Calculated properties

Calculations on O vacancy in the vicinity of the a-SiO2/a-La2O3 interface (at a depth of 2.4 Å in amorphous La2O3 from interface 1) with DFT-r2SCAN (remark: one site in one model; shallow levels aren't counted; a charge that is stable in HSE06 wasn't tried in r2SCAN; a lower structure may be missing) yield a stable charge state q at E_F = E_V (amorphous La2O3) of 2 e and a defect charge state with the Fermi level at the conduction band edge of amorphous La2O3 of 0.00 e.

With HISS, we obtain for interstitial-type H defect near the boundary of non-crystalline La2O3 on non-crystalline HfO2 (1.2 Å from interface 1 in a-La2O3, bonded to 1 O for q = +1 and to 3 La for q = -1) (remark: one site in one model; shallow levels aren't counted; includes a wider rearrangement of the stack) a stable charge state q at E_F = E_V (amorphous La2O3) of 1 e and a defect charge state with the Fermi level at the conduction band edge of amorphous La2O3 of -1 e.